With r2SCAN, we obtain for ordered Ba0.5Sr0.5Ge2P2 in P2/m (remark: doubtful: it includes the strain energy of another functional's geometry) a ΔH_mix relative to SrGe2P2 (R-3m) and BaGe2P2 (R-3m) of 3.037 meV/atom.